First-principles data

r2SCAN+rVV10 run on substrate-free MoS₂ monolayer with sulfur vacancies on 1/16 of its top-face S sites and adsorbed SiF₄, adsorbed without dissociation, 0.72/nm² finished: shortest non-bonded adsorbate Si to surface S distance = 3.62 Å, largest Si-F bond length change upon adsorption = 0.004 Å
rev-vdW-DF2 run on decomposition of CH₃CH₂OH* to CH₃CHOH* + H* over Mo(110) in the presence of coadsorbed cyclopentadienyl (Cp) at 2.3 nm⁻², periodic surface cell of 1.75 square nanometres (remark: this method missed its lab check on clean surfaces' barriers; the clean surface's cell may differ in width) finished: ΔΔE_TS (covered − clean, each vs. gas phase) = 0.28 eV
r2SCAN run on a-Ga-Zn-O (cation ratio Ga:Zn = 1:5), Zn atom (bonded to 4 O and 1 H; to 4 O without the defect; 2.02 Å from the defect) at interstitial H (charge -1; as H on metal; nearest metals Zn at 1.5 Å, Zn at 2.0 Å, Zn at 2.7 Å, Zn at 2.8 Å and Zn at 3.0 Å) (remark: such values missed their lab check; a learned potential made the glass; usually not the lowest form at this charge; the sign means little, as η is near 1) finished: ⁶⁷Zn NMR quadrupolar coupling parameter C_Q = 9.1 MHz, electric field gradient asymmetry parameter = 0.94
PBEsol + harmonic transition-state theory on rescaled r2SCAN geometries and vibrations run on osmium in P6₃/mmc, #194, migration of the nitrogen interstitial, ∥ [001] (fastest axis), P_NH₃ = P_H₂ = 1 bar, dilute behavior assumed, formation of compound phases excluded (remark: the same calculation in r2SCAN missed its lab check on diffusivities; reaching this path from the most stable site may cost more) finished: log10 P (permeability in atoms/m/s, T = 100 °C) = -45.9, log10 P (permeability in atoms/m/s, T = 400 °C) = -14.9, log10 P (permeability in atoms/m/s, T = 800 °C) = -0.4